First-principles data

When Ca2TaTiO6 (Fm-3m) is calculated with PBEsol, the density is 5.582 g/cm³, the mean distance to the nearest neighbour is 2.114 Å, the lattice constant a is 7.840 Å and the mean distance from the Ca site to its 12 nearest neighbours is 2.772 Å.

When ordered W0.25Mo0.75SSe (P3m1) (+1.8% shear, axes [11-20] and [1-100]) is calculated with PET-OMAD-S+D3(BJ) (machine-learned potential), the energy relative to the unstrained cell is 1.400 meV/atom and the shear stress is 1.440 GPa.

When GeSi2N4 (Imma) (-0.8% (001) biaxial strain) is calculated with GFN1-xTB (tight binding), the mean electron effective mass is 0.35 m_e.

We ran LDA on Mo3InSe3 (P63/m) (+1.5% axial strain in the [11-20] direction) and found that its energy relative to the unstrained cell is 0.501 meV/atom and its uniaxial stress, positive in tension is 0.518 GPa.